PBEsol+D3(BJ) predicts that the (10-10) surface of AlIn2Ga3As6 [P31m] (6.1 Å film) (remark: doubtful: it includes the strain energy of another functional's geometry) has a surface energy per unit area of 0.84 J m-2.
PBE predicts that a fluorite-type nickel disilicide(111) slab (slab thickness = 9.3 Å) (remark: doubtful: it includes the strain energy of another functional's geometry) has a surface energy per unit area of 0.99 J m-2.
r²SCAN gives a corundum-type diindium trioxide(0001) slab (slab thickness = 7.4 Å) a surface energy per unit area of 1.29 J m-2.
PBE predicts that the (110) surface of SrAg2 [Imma] (10.3 Å film) has a surface energy per unit area of 0.69 J m-2.
Experiment gives Ni (Fm-3m) a mean surface energy of 2.28 J/m² (solid-vapor surface). PET-OMat-S (machine-learned potential) gives a fcc nickel(110) slab (slab thickness = 11.2 Å) a surface energy per unit area of 2.45 J m-2.
PBE gives a wurtzite aluminium nitride(11-20) slab (slab thickness = 9.3 Å) a surface energy per unit area of 2.41 J m-2.
EAM (force field) gives a Co2Pt3Ni(100) slab [C2/m] (slab thickness = 6.5 Å) a surface energy per unit area of 2.32 J m-2.
In experiments on Cu (Fm-3m), the mean surface energy is 1.65 J/m² (solid-vapour). LDA (VWN) predicts that a (111)-oriented surface of Cu (copper) [Fm-3m] (slab thickness = 8.2 Å) (remark: doubtful: it includes the strain energy of another functional's geometry) has a surface energy per unit area of 1.81 J m-2.
PET-OMat-S (machine-learned potential) predicts that the (001) surface of Ru [Fm-3m] (3.8 Å film) has a surface energy per unit area of 2.85 J m-2.
PBEsol gives a TiTaCo2Si2(100) slab [Pmn21] (slab thickness = 3.6 Å) a surface energy per unit area of 2.61 J m-2.
PBE predicts that a TiTaNbMo3(010) slab [Cmm2] (slab thickness = 4.5 Å) (remark: doubtful: it includes the strain energy of another functional's geometry) has a surface energy per unit area of 2.53 J m-2.
PBE predicts that a L12 Pd3Sn(111) slab (slab thickness = 4.7 Å) has a surface energy per unit area of 1.11 J m-2.
vdW-DF-cx predicts that a TiNiSi4(11-20) slab [R-3m] (slab thickness = 7.3 Å) (remark: doubtful: it includes the strain energy of another functional's geometry) has a surface energy per unit area of 1.80 J m-2.
PBEsol gives a (010)-oriented surface of CdSb (cadmium monoantimonide) [Pbca] (slab thickness = 8.3 Å) a surface energy per unit area of 0.39 J m-2.
PBE predicts that a MnFeNi2(100) slab [I-4m2] (slab thickness = 5.3 Å) has a surface energy per unit area of 2.08 J m-2.
PBE gives the (10-10) surface of ZrNiAl [P-62m] (6.0 Å film) a surface energy per unit area of 2.10 J m-2.
PET-OMat-S (machine-learned potential) gives a Zr2TiC3(001) slab [Immm] (slab thickness = 4.9 Å) a surface energy per unit area of 3.04 J m-2.
LDA predicts that an ordered Ge0.5Si0.5O2(100) slab [Pmn21] (slab thickness = 7.0 Å) (remark: doubtful: it includes the strain energy of another functional's geometry) has a surface energy per unit area of 2.93 J m-2.
r²SCAN gives a KCaCO3F(11-20) slab [P-6m2] (slab thickness = 10.3 Å) a surface energy per unit area of 0.53 J m-2.
PBE gives a PbSnSeTe(11-20) slab [R3m] (slab thickness = 8.7 Å) (remark: doubtful: it includes the strain energy of another functional's geometry) a surface energy per unit area of 0.22 J m-2.
r²SCAN gives a Hf5CN4(110) slab [I4/m] (slab thickness = 15.3 Å) (remark: doubtful: it includes the strain energy of another functional's geometry) a surface energy per unit area of 2.30 J m-2.
PET-OMAD-S (machine-learned potential) predicts that the (110) surface of chalcopyrite MgSiAs2 [I-42d] (10.5 Å film) has a surface energy per unit area of 0.68 J m-2.
r²SCAN predicts that an orthorhombic cobalt monophosphide(100) slab (slab thickness = 5.0 Å) has a surface energy per unit area of 2.28 J m-2.
vdW-DF-C09 predicts that a B27 titanium monosilicide(100) slab (slab thickness = 6.5 Å) (remark: doubtful: it includes the strain energy of another functional's geometry) has a surface energy per unit area of 2.79 J m-2.